Simulation summary

## UIBrF (space group R3m)
r²SCAN+rVV10 results
saturation magnetization: 0.31 T

## La5Au2Ga (space group I4/mcm)
DFT-r2SCAN results
saturation magnetization: 0.047 T
P(EF): 8 %

## Na2PaSnSe4 (space group P2/m)
r²SCAN+rVV10 results
saturation magnetization: 0.055 T

## K2CrNpTe4 (space group P2/m)
r²SCAN+rVV10 results
saturation magnetization: 0.31 T
P(EF): 100 %

## Zr2MnRh (space group P4/mmm)
DFT-r2SCAN results
saturation magnetization: 0.31 T
P(EF): 7 %

## HfZrFeNi (space group F-43m)
DFT-r2SCAN results
saturation magnetization: 0.25 T
P(EF): -16 %

## Rb3PuO4(OH)2·H2O (space group P2_1/c)
r²SCAN+U results
saturation magnetization: 0.054 T

## Cu3Ga2Cr12Se24 (space group I-4m2)
DFT-r2SCAN results
saturation magnetization: 0.46 T
P(EF): 68 %

## Sr2CuPtO6 (space group P2_1/c)
DFT-r2SCAN results
saturation magnetization: 0.29 T
P(EF): -99 %

## Cs4PuF7 (space group C2/m)
r²SCAN+U results
saturation magnetization: 0.18 T

## ZrMn5Al (space group Pnma)
DFT-r2SCAN results
saturation magnetization: 0.23 T
P(EF): -18 %

## Ce2Ir7 (space group R-3m)
DFT-r2SCAN results
saturation magnetization: 0.017 T
P(EF): 4 %

## MnPt3 (space group P6_3/mmc)
DFT-r2SCAN results
saturation magnetization: 0.93 T
P(EF): 20 %
expt.: MnPt3 (AuCu3 type, Pm-3m): saturation magnetisation = 0.5 T (293 K)

## K2SrV3F12 (space group C2/m)
r²SCAN+U results
saturation magnetization: 0.28 T

## Ba4Ir2Ga3 (space group C2/m)
DFT-r2SCAN results
saturation magnetization: 0.027 T
P(EF): 8 %

## Ti2CrRh5 (space group Pbam)
DFT-r2SCAN results
saturation magnetization: 0.28 T
P(EF): 27 %